Computed values

Within r²SCAN+D3(BJ), the Ge_Sb defect (site 1 of 4) in Al7P2AsSb4 in R3m, rhombohedral (substitution level 1/16) (remark: doubtful: the moment doesn't fit the electron count, so bands are partly filled on this k-mesh) is found to have a calculated largest eigenvalue gap in the neighborhood of the Fermi level of 0.629 eV and a calculated energy of the lowest unoccupied state relative to the highest occupied state of 0.000 eV.
The Mg_Zn^× defect (site 1 of 2) in ordered Mg0.125Cd0.125Zn0.75O in P3m1, trigonal (cell size N_atoms = 32) was studied in HSE06, where its calculated largest eigenvalue gap in the neighborhood of the Fermi level equals 2.554 eV and its calculated energy of the lowest unoccupied state relative to the highest occupied state equals 2.554 eV.
Within HSE06, a (11-20) slab of SrMgAg2Zn2 intermetallic in P-3m1, trigonal (4.5-Å-thick slab) (remark: doubtful: it includes the strain energy of another functional's geometry) is found to have a surface energy per unit area of 0.8 J m⁻².
Within HSE12, the H_N defect in Ti7GaN2 (titanium gallium nitride) in Fm-3m, cubic (substitution level 1/8) (remark: doubtful: the average over energy may be far from the value at the Fermi level itself, and can even change the other way) is found to have an average DOS within approximately ±0.4 eV of the Fermi level of 0.533 states/eV per atom.
The Va_Sn^× defect (next to 4 S and 2 Se) in VSn3S6Se2 in Cm, monoclinic (cell size N_atoms = 24) was studied in r²SCAN+D3(BJ)-ATM, where its net magnetic moment of the simulation cell (spin only) equals 0.000 μ_B and its maximum site-projected spin moment equals 0.000 μ_B.
Within PBEsol+DMFT, Mn4ZnGaC2 (manganese zinc gallium carbide) in P-6m2, hexagonal is found to have a largest screened d-shell local moment in the paramagnetic phase of 1.757 μ_B and a largest instantaneous d-shell magnetic moment of 2.514 μ_B.
A (100) slab of CsCuS (cesium copper sulfide) in Cmcm, orthorhombic (10.5-Å-thick slab) was studied in HSE06, where its calculated minimum direct band gap equals 1.921 eV.
Within HSE06, the (100) surface of In2STe2 in Imm2 (4.4 Å film) is found to have an ionization energy of 6.1 eV.